* SiBr₂CH₃(ads) → CH₃(ads) + SiBr₂(ads) on TaSi₂(10-12) with Si termination: harmonic transition-state theory on rev-vdW-DF2 (remark: this method missed its lab check on barriers) log10(k_1/s⁻¹), forward step, T = 200 °C 3.0, log10(k_1/s⁻¹), forward step, T = 300 °C 4.7, log10(k_1/s⁻¹), forward step, T = 400 °C 5.8, 300 °C reverse rate constant per site at unit coverages, log10(k/s⁻¹) 6.2
* bond scission of adsorbed MoOI₂ that gives MoOI* and I* on molybdenum (111): harmonic transition-state theory on RPBE//rev-vdW-DF2 (remark: a bond is so stretched that an adsorbate may be little more than its pieces) log10(k_1/s⁻¹), forward step, T = 200 °C 12.4, log10(k_1/s⁻¹), forward step, T = 300 °C 12.4, log10(k_1/s⁻¹), forward step, T = 400 °C 12.4
* dissociation of adsorbed CNH₂ to adsorbed NH₂ and C on the Rh(111) surface with atomic carbon preadsorbed at a coverage of 4.0 nm⁻², 1.01 nm² cell: harmonic transition-state theory on RPBE//rev-vdW-DF2 (remark: the layer rearranges into a higher form than its reference, and a lower one may exist) log10(k_1/s⁻¹), forward step, T = 200 °C -9.4, log10(k_1/s⁻¹), forward step, T = 300 °C -5.6, log10(k_1/s⁻¹), forward step, T = 400 °C -2.9, 300 °C reverse rate constant per site at unit coverages, log10(k/s⁻¹) 4.9
* SiBr₂Cl* → SiBr₂* + Cl* on the Si-terminated tetragonal MoSi₂(112) surface: harmonic transition-state theory on RPBE//rev-vdW-DF2 (remark: the saddle has no imaginary mode on a rigid slab) log10(k_1/s⁻¹), forward step, T = 200 °C 6.8, log10(k_1/s⁻¹), forward step, T = 300 °C 7.8, log10(k_1/s⁻¹), forward step, T = 400 °C 8.5, 300 °C reverse rate constant per site at unit coverages, log10(k/s⁻¹) 5.8
* Langmuir–Hinshelwood reaction of Ta(NH₂)I₄* with H* yielding Ta(NH₂)I₃* and HI* on N-terminated epsilon-TaN(10-11): harmonic transition-state theory on RPBE//rev-vdW-DF2 (remark: close to its periodic image, so may depend on the cell's size; the barrier may be far too high, as the path may not begin at the reactant's lowest pose; no saddle, and the path may rise further) 200 °C forward rate constant per site at unit coverages, log10(k/s⁻¹) -21.2, 300 °C forward rate constant per site at unit coverages, log10(k/s⁻¹) -15.2, 400 °C forward rate constant per site at unit coverages, log10(k/s⁻¹) -11.0, 300 °C reverse rate constant per site at unit coverages, log10(k/s⁻¹) -4.8
* Ti(C₆H₆)₂(ads) → Ti(C₆H₆)(ads) + C₆H₆(ads) on C54-phase TiSi₂(111) with Si termination: harmonic transition-state theory on rev-vdW-DF2 (remark: this method missed its lab check on barriers; the saddle is mainly another motion than the bond's breaking) log10(k_1/s⁻¹), forward step, T = 200 °C 4.8, log10(k_1/s⁻¹), forward step, T = 300 °C 6.3, log10(k_1/s⁻¹), forward step, T = 400 °C 7.4, 300 °C reverse rate constant per site at unit coverages, log10(k/s⁻¹) -7.8, log10 γ at 300 °C, γ = reaction probability per gas-surface collision -2.5
* the reaction Ru(cyclo[C(CH2CH2)CHCHCHCH])(dmpd)* → Ru(dmpd)* + cyclo[C(CH2CH2)CHCHCHCH]* on Ru(10-11), dmpd: 2,4-dimethylpentadienyl: harmonic transition-state theory on RPBE//rev-vdW-DF2 log10(k_1/s⁻¹), forward step, T = 200 °C 9.8, log10(k_1/s⁻¹), forward step, T = 300 °C 10.3, log10(k_1/s⁻¹), forward step, T = 400 °C 10.7, 300 °C reverse rate constant per site at unit coverages, log10(k/s⁻¹) 7.3
* decomposition of adsorbed Ti(CH₃C(CH₃)O) to an adsorbed Ti atom and adsorbed CH₃C(CH₃)O on the Al-terminated (110) surface of Al₃Ti: harmonic transition-state theory on optB88-vdW//rev-vdW-DF2 (remark: the same calculation in rev-vdW-DF2 missed its lab check on barriers) log10(k_1/s⁻¹), forward step, T = 200 °C -2.1, log10(k_1/s⁻¹), forward step, T = 300 °C 0.5, log10(k_1/s⁻¹), forward step, T = 400 °C 2.3, 300 °C reverse rate constant per site at unit coverages, log10(k/s⁻¹) 8.8
* cleavage of adsorbed NO into coadsorbed N and O on an Ir(111) surface with a preexisting O coverage of 9.7 nm⁻², 1.03 nm² cell: harmonic transition-state theory on r²SCAN+rVV10//rev-vdW-DF2 (remark: the same calculation in rev-vdW-DF2 missed its lab check on clean surfaces' barriers; the layer rearranges into a higher form than its reference, and a lower one may exist; the barrier may be too high, as the path starts above the reactants' lowest state; the search may have missed a lower arrangement of the layer) log10(k_1/s⁻¹), forward step, T = 200 °C -12.0, log10(k_1/s⁻¹), forward step, T = 300 °C -7.8, log10(k_1/s⁻¹), forward step, T = 400 °C -4.8, 300 °C reverse rate constant per site at unit coverages, log10(k/s⁻¹) -0.5
* the reaction (Cp)* → cyclo[CCHCHCHCH]* + H* on Si-terminated MnP-type RhSi(011) (axes b < a < c): harmonic transition-state theory on r²SCAN+rVV10//rev-vdW-DF2 (remark: the same calculation in rev-vdW-DF2 missed its lab check on barriers; the barrier may be too low, as DFT didn't follow the whole path) log10(k_1/s⁻¹), forward step, T = 200 °C 0.2, log10(k_1/s⁻¹), forward step, T = 300 °C 2.4, log10(k_1/s⁻¹), forward step, T = 400 °C 3.9, 300 °C reverse rate constant per site at unit coverages, log10(k/s⁻¹) 3.7
* CH₃NC(CH₃)N* + O* -> CH₃C(N)NCH₂* + OH* on Cu (111): harmonic transition-state theory on r²SCAN+rVV10//rev-vdW-DF2 (remark: the same calculation in rev-vdW-DF2 missed its lab check on barriers) 200 °C forward rate constant per site at unit coverages, log10(k/s⁻¹) 4.6, 300 °C forward rate constant per site at unit coverages, log10(k/s⁻¹) 5.9, 400 °C forward rate constant per site at unit coverages, log10(k/s⁻¹) 6.9, 300 °C reverse rate constant per site at unit coverages, log10(k/s⁻¹) 7.3
* reaction Al(iPr-amd)Cl* → Al(iPr-amd)* + Cl* on Al/Co-terminated CoAl(110), iPr-amd: N,N'-diisopropylacetamidinate: harmonic transition-state theory on RPBE//rev-vdW-DF2 (remark: the program warned about an electronic state) log10(k_1/s⁻¹), forward step, T = 200 °C 10.5, log10(k_1/s⁻¹), forward step, T = 300 °C 10.9, log10(k_1/s⁻¹), forward step, T = 400 °C 11.2, 300 °C reverse rate constant per site at unit coverages, log10(k/s⁻¹) 10.2